DFT results

With DD-r2SCANH, we obtain for NbRbS3 in Cm, #8 a computed largest energy gap near the Fermi level of 1.729 eV and a computed energy gap between occupied and unoccupied states of 1.729 eV. Calculations on Ga6Al2Se5S3 in P3m1 with vdW-DF yield a computed largest energy gap near the Fermi level of 1.237 eV and a computed energy gap between occupied and unoccupied states of 1.237 eV. Calculations on FrHO in Cmc21 with GGA-PBEsol yield a computed largest energy gap near the Fermi level of 2.992 eV and a computed energy gap between occupied and unoccupied states of 2.992 eV. Calculations on a substitutional Se impurity at the As site (site 1 of 2) in AsGa3P2 in R3, #146 (substituted fraction x = 1/4) with mTASK yield a computed largest energy gap near the Fermi level of 1.854 eV and a computed energy gap between occupied and unoccupied states of 0.000 eV. Calculations on AsCd4Mg4S2Te5 in C2, #5 (two widely spaced dopants) with r2SCANh yield a computed largest energy gap near the Fermi level of 1.139 eV, a computed energy gap between occupied and unoccupied states of 0.596 eV, a total spin moment ms of the cell of 1.994 μB and a maximum local spin moment of 0.337 μB. Calculations on a substitutional N impurity at the O site (site 2 of 3) in O6PbSr2Ti in P21/c, #14 (substituted fraction x = 1/24) with HSE06 hybrid DFT yield a computed largest energy gap near the Fermi level of 2.370 eV, a computed energy gap between occupied and unoccupied states of 2.370 eV, a total spin moment ms of the cell of 1 μB and a maximum local spin moment of 0.727 μB. With HSE06 hybrid DFT, we obtain for a substitutional Se impurity at the O site (next to 2 Al and 1 Ti) in beta-aluminum titanate in Cmcm, #63 (substituted fraction x = 1/30) a computed largest energy gap near the Fermi level of 3.418 eV and a computed energy gap between occupied and unoccupied states of 3.418 eV. Measurements on BaO (phase not stated) find a band gap of 3.98 eV (2 K, direct, at X). With mBJ, we obtain for NiAs-type barium oxide in P63/mmc, #194 a computed largest energy gap near the Fermi level of 3.832 eV and a computed energy gap between occupied and unoccupied states of 3.832 eV. Calculations on a substitutional Ca impurity at the Mg site in magnesium sesquicarbide in C2/m, #12 (substituted fraction x = 1/24) with r2SCAN+D3(BJ)-ATM yield a computed largest energy gap near the Fermi level of 1.771 eV and a computed energy gap between occupied and unoccupied states of 1.771 eV. Calculations on a substitutional O impurity at the F site in FH3K4 in Pm-3m, #221 (substituted fraction x = 1/4) with HSE06 hybrid DFT (remark: doubtful: the cells may be in different spin or electronic states, so their differences needn't come from the stated change) yield a computed largest energy gap near the Fermi level of 3.770 eV, a computed energy gap between occupied and unoccupied states of 0.748 eV and a maximum local spin moment of 0.748 μB. With HSE06 hybrid DFT, we obtain for a neutral O vacancy defect in B2O6SnTi in R-3, #148 (supercell of 40 atoms) a computed largest energy gap near the Fermi level of 1.880 eV and a computed energy gap between occupied and unoccupied states of 1.880 eV. With HSE06 hybrid DFT, we obtain for Cd2CsKSb2 in P-3m1, #164 a computed largest energy gap near the Fermi level of 0.718 eV and a computed energy gap between occupied and unoccupied states of 0.718 eV.